## InGa3As4 (Amm2)
r²SCAN results
longest As bond length in the first coordination shell: 2.597 Å

## monoclinic TiZrGeSi₃ (C2, #5), -2% (001) biaxial strain
PET-OMat-S (machine-learned potential) results
average volume per atom: 15.5 Å^3/atom

## monoclinic Ge₂SiN₄ (Cc, #9)
GGA-PBEsol results
frequency of the lowest Γ-point optical mode (negative values denote imaginary frequencies): 161.6 1/cm
average ε∞: 5.401
directionally averaged long-wavelength refractive index: 2.324

## rhombohedral SnSi₄C₃Ge₂ (R3m, #160), pressure: 2 GPa
PET-MAD-S 1.6 (machine-learned potential) results
average volume per atom: 15.1 Å^3/atom

## InGaSe2, sheet, -0.75% biaxial strain in its plane
optB86b-vdW results
remark: doubtful
ionization potential: 5.91 eV

## cubic Sn₅Ge₃ (P4̄3m, #215)
GGA-PBE results
average volume per atom: 31.8 Å^3/atom

## LaMg2Al3 (P6/mmm)
MACE-MPA-0 (machine-learned potential) results
frequency of the lowest Γ-point optical mode (negative values denote imaginary frequencies): 83.26 1/cm

## cubic lead zirconium oxide (PbZrO₃) (Pm3̄m, #221), at the lattice parameters of PbTiO₃
GGA-PBE results
electron effective mass m*: 0.26 m_0

## monoclinic GeSiO₄ (C2, #5), -1.5% [001] uniaxial strain, lateral dimensions fixed
HSE06@PBE results
calculated band gap: 6.06 eV

## LaGaO3 (I4/mcm), on the lattice of LaAlO3
vdW-DF results
calculated lowest direct bandgap: 3.925 eV
measured: unstrained LaGaO3 (orthorhombic perovskite, Pnma): band gap 4.4 eV

## rhombohedral Pb₂SeTe (R3̄m, #166)
PET-OMat-S (machine-learned potential) results
average volume per atom: 32.6 Å^3/atom

## rhombohedral GaFeBi₂O₆ (R3, #146)
MACE-MPA-0 (machine-learned potential) results
stiffness matrix element C44: 38.61 GPa
ν (Hill average): 0.305
longitudinal wave speed cL in a polycrystal: 4.343 km s⁻¹
polycrystalline transverse sound velocity: 2.301 km s⁻¹
Debye temperature derived from elastic moduli: 326.9 K

## AuAlO2 (R-3m)
SevenNet-l3i5 (machine-learned potential) results
remark: without LO-TO splitting
maximum zone-center phonon frequency (no LO-TO splitting): 594 1/cm

## monoclinic AlGaAsP (Pm, #6), [010] axis strained uniaxially by -3%
HSE06@PBE results
calculated lowest direct bandgap: 1.880 eV

## trigonal ReMo₃S₅Se₃ (P3m1, #156)
PBE+D3(BJ) results
unit-cell parameter a: 3.212 Å
cell parameter along the c axis: 24.38 Å
crystallographic density Dx: 6.645 g cm⁻³
mean nearest-neighbor separation: 2.430 Å
shortest S–neighbor distance in the first coordination shell: 2.388 Å
longest S bond length in the first coordination shell: 2.404 Å

## trigonal Pb₂YGe₂ (P3̄m1, #164)
PET-MAD-S 1.6 (machine-learned potential) results
ΔEf: -0.32 eV atom⁻¹